Computed values

PBEsol ΔSCF on r2SCAN+rVV10 geometries run on bare m-HfO2(-111) surface, N atom (bonded to N and C, and to Hf of the surface) of intact adsorbed benzotriazole, θ = 0.76 nm⁻² (remark: its lab check passed, but had no case like this; at best metastable, as a reacted form is lower; less sure, as electrons probably drifted into a level that the hole pulls down) finished: binding energy Eb of the nitrogen 1s level with respect to the vacuum level of the surface without adsorbates (calibrated to one measured line) = 406.11 eV
RPBE ΔSCF on r2SCAN+rVV10 geometries run on bare Cu(111), N atom (bonded to 2 C and P; one of 3 alike) of intact adsorbed P(NMe2)3, coverage 1.14 per nm² (remark: its lab check passed, but had no case like this; the hole is probably overscreened in this small cell) finished: N 1s BE (vs. EF, one-point calibration to experiment) = 399.40 eV
RPBE ΔSCF on r2SCAN+rVV10 geometries run on clean (001)-oriented C54 TiSi2 surface, N atom (bonded to 2 C and Hf; one of 2 alike) of intact adsorbed Hf(NEtMe)4, θ = 0.64 nm⁻² (remark: its lab check passed, but had no case like this; the thin slab distorts; the surface is metastable, as it has a lower form; the hole is probably overscreened in this small cell; a charge-transfer final state, so the main line may lie higher) finished: N 1s BE (vs. EF, one-point calibration to experiment) = 398.22 eV
r2SCAN ΔSCF run on a-Ta2O5 between two TiN(001) contacts (5.2 extra O/nm²), added N atom (bonded to 1 Ti at 1.77 Å and 1 Ta at 1.88 Å with an angle of 169°; 2.0 Å into the amorphous Ta2O5 from the electrode's outer plane) at N on O's site (2.0 Å into the amorphous Ta2O5 from the electrode's outer plane) in a stack (remark: atoms' shifts narrowly missed their lab check; one small model of the interface) finished: Fermi-level-referenced N 1s binding energy (calibrated with one measured line) = 395.31 eV, ΔEB(N 1s) relative to the electrode-interior average without the defect = -1.96 eV
r2SCAN ΔSCF on r2SCAN+rVV10 geometries run on bare β-Si3N4(0001), surface N atom (bonded to 2 Si, and to C of the adsorbate; 0.2 Å below the adsorbate-free surface's top heavy atom) beside reacted HCOOH (split into OH (on Si) and CHO (on N and Si)), coverage 0.67 per nm² (remark: its lab check passed, but had no case like this; the surface is metastable, as it has a lower form; other products may be lower; less sure, as electrons probably drifted into a level that the hole pulls down) finished: binding energy Eb of the nitrogen 1s level with respect to the vacuum level of the surface without adsorbates (calibrated to one measured line) = 405.09 eV, N 1s binding energy shift relative to the substrate peak = 2.45 eV, N 1s final-state shift vs. the substrate line = 0.27 eV
r2SCAN ΔSCF on r2SCAN+rVV10 geometries run on a-Si2N2O whose surface holds 1.7 NH2, 3.4 OH and 3.4 NH per nm², surface N atom (bonded to 2 H and Si, and to Hf of the adsorbate; level with the adsorbate-free surface's top heavy atom; one of 2 alike) beside intact adsorbed HfBr4, θ = 0.85 nm⁻² (remark: its lab check passed, but had no case like this; one small patch, and a learned potential made the glass; the surface is metastable, as it has a lower form) finished: binding energy Eb of the nitrogen 1s level with respect to the vacuum level of the surface without adsorbates (calibrated to one measured line) = 404.38 eV, N 1s binding energy shift relative to the substrate peak = 2.18 eV, initial-state contribution to the N 1s core-level shift relative to the substrate peak = 1.55 eV, N 1s final-state shift vs. the substrate line = 0.63 eV
PBEsol ΔSCF on r2SCAN+rVV10 geometries run on germanium (100) surface (2×1) whose dimers each carry one hydrogen atom and one SH group, with all the groups on the same side of the row, N atom (in C6H18HfN3; bonded to 2 C and Hf; one of 3 alike) of the adsorbed product of the step S-H* + Hf(NMe2)4 → S-Hf(NMe2)3* + HNMe2, θ = 0.78 nm⁻² (remark: its lab check passed, but had no case like this; the product may have lower forms) finished: binding energy Eb of the nitrogen 1s level with respect to the vacuum level of the surface without adsorbates (calibrated to one measured line) = 403.06 eV
r2SCAN ΔSCF on r2SCAN+rVV10 geometries run on clean (10-10) surface of wurtzite ZnO, N atom (in C4H13N2Si; bonded to 2 C and Si, and to Zn of the surface) of the adsorbed product of the step SiH(NMe2)3 → SiH(NMe2)2* + NMe2*, θ = 0.75 nm⁻² (remark: its lab check passed, but had no case like this; the product may have lower forms) finished: binding energy Eb of the nitrogen 1s level with respect to the vacuum level of the surface without adsorbates (calibrated to one measured line) = 405.03 eV